Calculated properties

At the LAK on r2SCAN geometries level, an O atom (bonded to 2 In and 1 Ga at 1.86 to 2.26 Å) in a-InGaZnO4 (cooling rate 270 K/ps) (defect-free, quenched sample 5) (remark: such values missed their lab check; a learned potential made the glass) shows a nuclear quadrupole coupling constant C_Q of ¹⁷O of 5.04 MHz.